Calculated properties

Formula & Symmetry & System & Theory & Remark & Result \\
\hline
triclinic Ga2ZnSTe2Se & P1 & - & GGA-PBEsol & doubtful & one-third of the trace of the high-frequency dielectric tensor 9.201; long-wavelength refractive index n∞ averaged over polarisation directions 3.033 \\
AgBSeS & Cc & - & r²SCAN & - & one-third of the trace of the high-frequency dielectric tensor 5.886; long-wavelength refractive index n∞ averaged over polarisation directions 2.426 \\
tetragonal HgTl2SiSe4 & I-42m & at a pressure of 0.5 GPa & GGA-PBEsol & doubtful & one-third of the trace of the high-frequency dielectric tensor 10.78; long-wavelength refractive index n∞ averaged over polarisation directions 3.284 \\
monoclinic InLi3Na2O4 & C2 & - & r2SCAN+D3(BJ)-ATM & - & one-third of the trace of the high-frequency dielectric tensor 3.286; long-wavelength refractive index n∞ averaged over polarisation directions 1.813 \\
Y4N2Br3Cl3 & Cm & - & r²SCAN & - & one-third of the trace of the high-frequency dielectric tensor 3.793; long-wavelength refractive index n∞ averaged over polarisation directions 1.948 \\
rhombohedral Zn2CdMg2O5 & R3m & - & GGA-PBEsol & doubtful & one-third of the trace of the high-frequency dielectric tensor 4.884; long-wavelength refractive index n∞ averaged over polarisation directions 2.210 \\
double perovskite BiLuBa2O6 & - & - & r²SCAN & - & one-third of the trace of the high-frequency dielectric tensor 4.566; long-wavelength refractive index n∞ averaged over polarisation directions 2.137; birefringence n∥ − n⊥ relative to the optic axis 0.000 \\
tetragonal NbTlNa2O4 & I-42m & - & GGA-PBEsol & - & one-third of the trace of the high-frequency dielectric tensor 3.923; long-wavelength refractive index n∞ averaged over polarisation directions 1.981; birefringence n∥ − n⊥ relative to the optic axis -0.014; lowest zone-center optical phonon frequency (negative if imaginary) -28.25 cm-1 \\